First-principles data

When the (100) surface of Cs3H2F (I4/mmm) (10.8 Å film) is calculated with DFT-PBEsol, the specific surface energy is 0.24 J/m2.
When Pt1 Rh1 Ti1 Zn1(100) (I-4m2) (thickness t = 4.0 Å) is calculated with hybrid DFT (HSE06) (remark: doubtful: it includes the strain energy of another functional's geometry), the specific surface energy is 2.14 J/m2.
When Ir1 O4 Ta1(001) (C2/m) (thickness t = 12.7 Å) is calculated with DFT-PBEsol, the specific surface energy is 1.26 J/m2.
When Cu1 Hf1 Ti1(100) (P4/nmm) (thickness t = 7.6 Å) is calculated with optB88-vdW (remark: doubtful: it includes the strain energy of another functional's geometry), the specific surface energy is 2.18 J/m2.
We ran SCAN+rVV10 on Ir2 Ta1(010) (Cmmm) (thickness t = 12.0 Å) (remark: doubtful: it includes the strain energy of another functional's geometry) and found that its specific surface energy is 3.70 J/m2.
When Al2 As3 B1(010) (Imm2) (thickness t = 11.4 Å) is calculated with PET-OMAD-S (machine-learned potential), the specific surface energy is 0.95 J/m2.
We ran HSE03 on the (10-10) surface of CaMgAl (P-62m) (20.3 Å film) (remark: doubtful: it includes the strain energy of another functional's geometry) and found that its specific surface energy is 0.93 J/m2.
We ran BLYP on disilicon carbide(010) (P2/m) (thickness t = 7.7 Å) (remark: doubtful: it includes the strain energy of another functional's geometry) and found that its specific surface energy is 1.73 J/m2.
When Co1 Cu1 Sn4(11-20) (R-3m) (thickness t = 4.4 Å) is calculated with hybrid DFT (HSE06) (remark: doubtful: it includes the strain energy of another functional's geometry), the specific surface energy is 0.76 J/m2.
We ran PET-OMat-S (machine-learned potential) on Cd1 Pb3 S2 Se2(10-10) (R-3m) (thickness t = 3.6 Å) and found that its specific surface energy is 0.31 J/m2.
When Br4 Cl2 Re1 Tl2(001) (C2/m) (thickness t = 5.9 Å) is calculated with optB88-vdW (remark: not the ground state; doubtful: it includes the strain energy of another functional's geometry), the specific surface energy is 0.20 J/m2.
When Ge1 Ni5(010) (Cmmm) (thickness t = 5.2 Å) is calculated with DFT (LDA) (remark: doubtful: it includes the strain energy of another functional's geometry), the specific surface energy is 2.95 J/m2.
We ran DFT (r2SCAN) on P3 Pd2 Pt2 Sr2(100) (I-4m2) (thickness t = 6.3 Å) and found that its specific surface energy is 1.22 J/m2.
When the (001) surface of Lu2ZrO5 (Cmcm) (10.7 Å film) is calculated with r2SCAN+D3(BJ)-ATM, the specific surface energy is 1.63 J/m2.
We ran MACE-MPA-0 (machine-learned potential) on Co2 Si2 W1(100) (I4/mmm) (thickness t = 5.3 Å) and found that its specific surface energy is 2.30 J/m2.
We ran optPBE-vdW on the (11-20) surface of CsCaSbCl6 (P312) (3.5 Å film) (remark: doubtful: it includes the strain energy of another functional's geometry) and found that its specific surface energy is 0.27 J/m2.